Simulation summary

compound, symmetry, case, theory, average volume per atom [Å^3/atom]
tetragonal intermetallic MoCo₂Pt, I4/mmm, at a pressure of 7.5 GPa, PBEsol, 12.3
cubic intermetallic TiRhAgSn, F4̄3m, -, r²SCAN, 16.7